crystal  symmetry  case  method  remark  result
ZnO  -  arsenic at the oxygen position (As$_{O}$), net spin 2 μB at charge +1 and 1 μB at charge 0  HISS  the carrier changes its orbital on the way; such barriers missed their lab check, and real ones can be far lower  Marcus barrier for electron capture in charge state +1 0.26 eV; hole capture barrier from Marcus theory (initial charge state 0) 0.38 eV
InP  -  magnesium–phosphorus complex (Mg$_{In}$–P$_{In}$), charge -1, C1 symmetry, local vibrational mode: the 7th highest of 14 found about its light atoms, mostly of atoms other than the defect's P and Mg, in a phonon gap  DFT-r2SCAN  its lab check passed, but had no case like this; further local modes may be missing  harmonic isotopic frequency shift on replacing ²⁴Mg with ²⁶Mg at the defect's Mg site -0.3 cm⁻¹
cleavage of AlH(CH$_3$)$_2$* into Al(CH$_3$)$_2$* + H* on a RuAl(100) slab terminated by Al and pre-covered by 6.5 CH$_3$ per nm²  -  1.07 nm² cell  harmonic transition-state theory on rev-vdW-DF2  this method missed its lab check on clean surfaces' barriers; the layer rearranges into a higher form than its reference, and a lower one may exist; an adsorbed state may be short-lived; the barrier may be too high, as the path starts above the reactants' lowest state  log₁₀(k_−1/s⁻¹), reverse step, per site with θ = 1 for each reacting adsorbate, T = 300 °C 4.9
abstraction (PhEt)Ru(C4H6) + O → Ru(cyclo[C(CHCH$_3$)CHCHCHCHCH])(CH$_2$CHCHCH$_2$) + OH in the gas phase  -  PhEt: ethylbenzene  transition-state theory with Eckart tunneling on ωB97M-V//ωB97X-D3(BJ) (ωB97X-V for some structures)  not checked against measurements; in ωB97M-V at 300 °C it's limited by collisions, so only an upper bound; overstated, as the saddle lies below the reactants; the pair may be trapped as a complex  log10 rate constant (cm3 molecule-1 s-1, 100 °C, high-P limit) -9.2; log10 rate constant (cm3 molecule-1 s-1, 200 °C, high-P limit) -9.2; log10 rate constant (cm3 molecule-1 s-1, 300 °C, high-P limit) -9.2; log10 rate constant (cm3 molecule-1 s-1, 400 °C, high-P limit) -9.1
M-phase (P21/c) Hf$_{0.5}$Zr$_{0.5}$O$_2$ (-111) film with 6 layers of metal ions and vacuum on both sides  -  Hf and Zr in alternate planes, with 2 H2O taken up on each face, doped with 2 Y for Hf and 1 O vacancy per 44 Å² cell, dopants in the outermost cation layer at the face with the higher vacuum level before doping  r2SCAN+rVV10  not checked against measurements; sensitive to the arrangement of H  mean Δ bond vector, doped vs undoped, cation layer 1 from the face with the higher undoped vacuum level 0.37 Å; mean Δ bond vector, doped vs undoped, cation layer 2 from the face with the higher undoped vacuum level 0.08 Å; mean Δ bond vector, doped vs undoped, cation layer 3 from the face with the higher undoped vacuum level 0.03 Å; mean Δ bond vector, doped vs undoped, cation layer 4 from the face with the higher undoped vacuum level 0.01 Å; mean Δ bond vector, doped vs undoped, cation layer 5 from the face with the higher undoped vacuum level 0.01 Å; mean Δ bond vector, doped vs undoped, cation layer 6 from the face with the higher undoped vacuum level 0.00 Å
a-Ga-Zn-O (cation ratio Ga:Zn = 1:1)  -  Ga atom (bonded to 4 O at 1.81 to 1.89 Å), defect-free, quenched sample 4  r2SCAN with semicore states  such values missed their lab check; a learned potential made the glass  C_Q(⁷¹Ga) 18.1 MHz
β-Ga$_2$O$_3$  -  sulfur–vacancy complex (S$_{O}$–V$_{O}$), on the O site with 3 Ga neighbours at a mean 1.91 Å and the O site with 4 Ga neighbours at a mean 2.01 Å, net spin 1 μB at charge +3 and 0 μB at charge +2  DFT-HSE06  one charge is never the lowest (negative U); the same atoms are lower as another defect; the pair isn't bound at some charges; such values missed their lab check  spectral width of the emission at T = 0 K (e⁻ capture, initial q = +3) 0.61 eV
a single Ni adatom at a B step (with a triangular microfacet) of Pt(111)  -  -  transition-state theory on RPBE with PBEsol's prefactor  the same calculation in r2SCAN+rVV10 missed its lab check on barriers  hopping rate per path for step descent at 25 °C 3400 s⁻¹; hopping rate per path for step descent at 100 °C 220000 s⁻¹; hopping rate per path for step descent at 250 °C 2.4e+07 s⁻¹; hopping rate per path for step descent at 400 °C 3.4e+08 s⁻¹
F on Te's site in free-standing monolayer GaTe  -  -  r2SCAN+rVV10+SOC  such values missed their lab check  donor level (+/0) above E$_v$ 0.70 eV; donor level (+/0) below E$_c$ 1.01 eV; position of the +1/0 defect transition level relative to E$_{vac}$ -4.71 eV; acceptor level (0/-) above E$_v$ 1.02 eV; acceptor level (0/-) below E$_c$ 0.69 eV; position of the 0/-1 defect transition level relative to E$_{vac}$ -4.39 eV
C  Fd-3m, #227  iodine at a substitutional site (I$_{C}$)  DFT-r2SCAN  the spin is unsure  unpaired electron count at charge +3 0.0; unpaired electron count at charge +2 1; unpaired electron count at charge +1 0.0; unpaired electron count at charge 0 1; unpaired electron count at charge -2 1
Sn-doped antipolar orthorhombic Pbca HfO$_2$ with 6.25% of the cation sites occupied by Sn  -  clamped to the polar phase's (001) plane at -2% biaxial strain, in its own lowest orientation, one quasi-random Hf30Sn2O64 cell  r2SCAN+rVV10  -  average Bader charge of Sn 2.60 e; average Bader charge of Hf 2.73 e; average Bader charge of O -1.36 e
ferroelectric orthorhombic HfO$_2$  -  titanium–vacancy complex (Ti$_{Hf}$–V$_{O}$), charge -1, spin 1/2, on the O site with 4 Hf at a mean 2.18 Å, about C1 symmetry, nucleus: O with 1 Ti at 2.09 Å and 3 Hf at 2.15 to 2.27 Å, 2.09 Å from the atom with the most spin  DD-PBE0 on HSE06 geometries  the electron may be partly the host's own; the sign means little, as η is near 1  ¹⁷O quadrupolar coupling constant C$_Q$ 0.93 MHz
wurtzite AlN  P63mc  Li on Al's site next to Si on Al's site, charge 0, spin 1/2, about C1 symmetry, nucleus: Al with 4 N at 1.87 to 1.91 Å, 1.89 Å from the atom with the most spin, the lower in isotropic coupling's size of 2 such  r2SCAN on HSE06 geometries  -  ²⁷Al nuclear quadrupole coupling constant (NQCC) 5.24 MHz; net spin within the atom's Voronoi cell -0.005 electrons
amorphous 5:1:3 indium-gallium-zinc oxide  -  O atom (bonded to 2 In and 2 Zn; 3.44 Å from the defect) at an O vacancy holding two H (charge 0; as two H on metals; the missing O was bonded to 2 In and 2 Zn; nearest metals In at 2.1 Å, Zn at 2.3 Å, In at 2.4 Å, Zn at 2.6 Å and Zn at 3.7 Å)  DFT-r2SCAN  not checked against measurements; a learned potential made the glass; with the core hole its sign may differ  O 1s binding energy shift in the initial-state approximation, relative to the O mean in the pristine film 0.17 eV; initial-state contribution to the O 1s binding energy shift, referenced to the same atom with no defect present -0.03 eV
wz-GaN with a cation-site In concentration of 16.7%  -  (0001) film at +3% biaxial strain, one quasi-random Ga40In8N48 cell, uniform polarization reversal through the layered hexagonal structure  r2SCAN+rVV10  not checked against measurements  switching barrier E$_b$ 412.1 meV per formula unit; total energy change on polarization reversal with the dopant configuration frozen 0.0 meV per formula unit; P$_{sp}$ (half the switching charge along c) 117.7 μC cm⁻²
GaSe/CuBiP$_2$Se$_6$ heterostructure (monolayer on polar monolayer)  -  √3×√3 on 1×1 cells, rotated by 30°, the polar layer strained to fit, the polar layer's dipole away from GaSe, which lies on its side without the Cu  rev-vdW-DF2  not checked against measurements  valence band edge E$_v$ relative to the vacuum above the top surface -5.844 eV; E$_C$ − E$_{vac}$,top -4.757 eV